| Compound | Symmetry | Functional | Modulus of elasticity in shear [GPa] | Tensile modulus [GPa] |
|---|---|---|---|---|
| PdPtInPb | Cmcm, No. 63 | DFT (r2SCAN) | 29 | 81 |